Simulation summary

formula  space group  case  experiment  method  remark  result
rhombohedral barium monoselenide (BaSe)  R3m  -  BaSe (NaCl type, Fm-3m): smallest direct gap = 3.66 eV (single crystal, 2 K, direct gap at X point)  evGW0@r2SCAN  -  calculated smallest direct gap 3.763 eV
Ag2CdGeTe2Se2  C2  +1.5% biaxial strain in the (100) plane  -  PBEsol  without LO-TO splitting  top optical phonon 244 cm-1
orthorhombic MoNi  Pmma  +4.5% shear strain between [001] and [100]  -  HSE06  -  calculated band gap 0.00 eV
rhombohedral CuAl4Si  R-3m  -  -  HSE06  doubtful: it includes the strain energy of another functional's geometry  energy of formation -0.02 eV/atom
Rh2CdSn3  Fmmm  -  -  TPSS  -  density of states within about 0.2 eV of the Fermi level 0.586 states/eV per atom
rhombohedral RhCu5  R32  -  -  PBEsol  -  bulk modulus 185 GPa
9R-barium metasilicate  -  -  -  r2SCAN  without LO-TO splitting  top optical phonon 802 cm-1
orthorhombic zirconium disulphide (ZrS2)  Pca21  -  -  rMS-RPBEl  -  volume 20.5 Å³/atom
monoclinic NaSbTi2O6  C2/m  -  -  MACE-MPA-0 (machine-learned potential)  -  bulk modulus 70 GPa
rhombohedral Al4BAs5  R3m  -  -  PET-OMat-S (machine-learned potential)  -  energy of formation -0.26 eV/atom
CaTiNbIr2  I-4m2  -  -  PBEsol  -  lowest optical phonon at the zone centre (negative if imaginary) 112.9 cm⁻¹; resistivity from phonons at 300 K (in the basal plane) 26.46 μΩ cm; resistivity from phonons at 300 K (along c) 29.25 μΩ cm; electron-phonon coupling constant λ 0.269; electrons' mean free path at 300 K 7.024 nm
monoclinic LuScSe2O6F2  Pm  -  -  PBEsol  -  hole mass (harmonic mean over directions) 1.898 m_e; highest zone-centre vibration of the computed cell 850.2 cm⁻¹
rhombohedral RbLaIn2Br6  R3  -  -  HSE06  -  calculated smallest direct gap 4.137 eV
orthorhombic BaLaAuS2Se  Cmcm  -  -  PBEsol  -  static permittivity 17.1
hexagonal Rb2CdHgSb2  P-6m2  -  -  r2SCAN  -  calculated band gap 0.00 eV
monoclinic InAl7N5AsP2  Pm  -2% uniaxial strain along [010]  -  PBEsol  -  volume 14.4 Å³/atom